First-principles data

We ran DFT (r2SCAN) on TaTi3C2N2 (space group P-6m2) and found that its density of states within about 0.2 eV of the Fermi energy is 0.366 states/eV per atom.
We ran WC on ZnSrBa2 (space group P4/mmm, #123) and found that its density of states within about 0.2 eV of the Fermi energy is 1.157 states/eV per atom and its mean Fermi speed is 2.906 10⁵ m/s.
When Al6TiLu (space group P4/mmm, #123) is calculated with SCAN, the density of states within about 0.2 eV of the Fermi energy is 0.335 states/eV per atom.
We ran r2SCAN+D3(BJ) on InRhTi4 (space group P4/mmm, #123) and found that its density of states within about 0.2 eV of the Fermi energy is 0.572 states/eV per atom.
When WReSe3Te (space group P3m1, #156) is calculated with optB88-vdW, the density of states within about 0.2 eV of the Fermi energy is 0.497 states/eV per atom.
When Ti3PtN (space group Pm-3m) (on the lattice of Cr3PtN) is calculated with LDA (VWN), the density of states within about 0.2 eV of the Fermi energy is 0.742 states/eV per atom.
We ran BEEF-vdW on TlHgF6 (space group P-1, #2) and found that its density of states within about 0.2 eV of the Fermi energy is 0.637 states/eV per atom.
When BeCdSn2Bi4 (space group I-4) is calculated with hybrid DFT (HSE06), the density of states within about 0.2 eV of the Fermi energy is 0.033 states/eV per atom.